DFT-HSE06 predicts that interstitial H near the interface of amorphous HfO2 on amorphous In2O3 (2.3 Å into the amorphous In2O3 from interface 1, bonded to 1 O at charge +1, bonded to 2 In at charge -1) (remark: one site in one model; shallow levels aren't counted; includes a wider rearrangement of the stack) has a charge state stable throughout the band gap of amorphous In2O3 of 1 e.